(Ca, Zr)-codoped w-GaN with Ca on 16.7% and Zr on 16.7% of cation sites, (0001) film at -2% biaxial strain, one quasi-random Ga32Ca8Zr8N48 cell, uniform polarization reversal through the layered hexagonal structure; HSE06 on r²SCAN+rVV10 geometries; computed E_gap (at the transition state): 2.6 eV
β-Si₃N₄(0001) at a coverage of 6.0 F nm⁻² plus 6.0 NH nm⁻², ligand transfer F* + AlCl(CH3)2 → Cl* + AlF(CH3)2, which hands Cl to a top Si atom (originally bonded to 3 N and 1 F), 1.50 nm² cell; r²SCAN+rVV10; Cl-Si separation at the saddle point (bond formed in the reaction): 2.35 Å; Al-F separation at the saddle point (bond formed in the reaction): 1.76 Å; aluminum-chlorine distance in the transition-state geometry, for the bond that breaks: 2.30 Å; fluorine-silicon distance in the transition-state geometry, for the bond that breaks: 2.37 Å; ν_imag of the transition state (lower bound): 151 cm⁻¹
interfacial Y in the Cu(111)/Si₃N₄(0001) coincidence interface (beta polymorph of Si₃N₄), most stable site, one solute atom per 0.50 nm², matched at 9:1 surface cells, rotated by 0°, Si3N4 strained by -0.3% and -0.3%; r2SCAN (remark: an idealized interface, with no sites tried inside the Si3N4); minimum Y-N distance from the solute: 2.39 Å; minimum Y-Cu distance from the solute: 2.68 Å; minimum Y-Si distance from the solute: 2.94 Å; net Bader charge of the Y solute: 1.92 e; magnetic moment of the Y solute (Hirshfeld): 0.00 μB; volume of the Voronoi polyhedron around the Y solute: 15.8 Å^3
five-coordinate site of GaF₃(011̄2), reaction Ga(tfac)2* + F* + Htfac(g) → Ga(tfac)3* + HF(g) (tfac = trifluoroacetylacetonate) at a top Ga atom (originally bonded to 5 F), 2.01 nm² cell; r²SCAN+rVV10 (remark: not checked against measurements; a state may be metastable); ΔE of ligand uptake: 1.02 eV
solid Gd(C13H32N3Si2)(hmds)2 (C13H32N3Si2 has SMILES CC(C)N=C([N-]C(C)C)N([Si](C)(C)C)[Si](C)(C)C), molecular crystal, space group P21/c, 4 formula units per primitive cell, hypothetical packing copied from the Ce analogue; rev-vdW-DF2; mass density: 1.285 g/cm³; lattice constant along the unique axis: 17.610 Å
reaction RhO(MeCp)* → RhO* + (MeCp)* on Rh(100); harmonic transition-state theory on optB88-vdW//rev-vdW-DF2 (remark: the same calculation in rev-vdW-DF2 missed its lab check on barriers; a bond is so stretched that an adsorbate may be little more than its pieces); decadic logarithm of the forward rate coefficient in s⁻¹ at 200 °C: 6.1; decadic logarithm of the forward rate coefficient in s⁻¹ at 300 °C: 7.2; decadic logarithm of the forward rate coefficient in s⁻¹ at 400 °C: 8.0
gaseous CoCp(PMe3), name: (cyclopentadienyl)(trimethylphosphine)cobalt; PBE0-D3(BJ)//ωB97X-D3(BJ) (remark: not checked against measurements); vertical IE: 5.88 eV; adiabatic ionization energy: 5.71 eV
transition state of the gas-phase abstraction MoH2(EtCp)2 + CH3 → MoH2(cyclo[C(CH2CH2)CHCHCHCH])(EtCp) + CH4, doublet path; ωB97X-D3(BJ); d(C–H) of the breaking bond: 1.33 Å; Mayer bond index of the breaking C···H bond: 0.52; r_C–H (forming bond): 1.36 Å; BO_Mayer(C–H) of the forming bond: 0.54
free-standing (001) slab of polar orthorhombic (Pca21) HfO₂ with 6 cation layers, polar axis c, with 1 H2O taken up on each face per 26 Å² cell, faces named by its polarization as cut; r²SCAN+rVV10 (remark: not checked against measurements; the film left that phase as it relaxed, and what it became depends on the search); distance between cation planes 1 and 2, counting from the positively polarised side: 2.613 Å; distance between cation planes 3 and 4, counting from the positively polarised side: 2.623 Å; distance between cation planes 5 and 6, counting from the positively polarised side: 2.592 Å
otherwise clean InN(101̄0) surface, reaction H2O(g) + CH3* → OH* + CH4(g) (exchange with a surface group; the molecule's H atom bonds to the surface group's C atom, and the rest of the molecule stays on the surface) at a surface In atom, a neighbouring N bears H, 1.61 nm² cell; r²SCAN+rVV10 (remark: not checked against measurements); pre-reaction adsorption energy, negative when bound: -0.91 eV; E(separated products) − E(separated reactants): -0.77 eV; energy of the adsorbed products relative to the separated reactants, before desorption: -1.05 eV; E_des of the gaseous product: 0.28 eV
gas-phase reaction ReCl₅ + CH₃OH → Re(CH₃O)Cl₄ + HCl; transition-state theory with Eckart tunneling on PBE0-D3(BJ)//ωB97X-D3(BJ) (remark: the same calculation in ωB97M-V missed its lab check on rates; strong spin-orbit coupling is left out); log10 of the high-pressure-limit rate constant (cm³ molecule⁻¹ s⁻¹) at 100 °C: -14.3; log10 of the high-pressure-limit rate constant (cm³ molecule⁻¹ s⁻¹) at 200 °C: -14.2; log10 of the high-pressure-limit rate constant (cm³ molecule⁻¹ s⁻¹) at 300 °C: -14.1; log10 of the high-pressure-limit rate constant (cm³ molecule⁻¹ s⁻¹) at 400 °C: -14.0
rutile TiO2 with 1 Dy for Ti and 1 interstitial H in 16 formula units, lowest arrangement found, stress-free, space group P1, the ideal rutile cell's axes a ≤ b; r²SCAN+rVV10 (remark: not checked against measurements; the rutile cell can't hold a distortion that may lower it; the cell is polar, so this may be a frozen ferroelectric's response; undoped rutile TiO2 comes out much too soft; includes local shifts around the defects); ionic polarization P_ion (nominal charges): 7.4 μC/cm²